Calculated properties

Task: estimate the r²SCAN result for Ni₂CuAl (No. 59).
Answer: cell volume per atom 11.3 Å^3/atom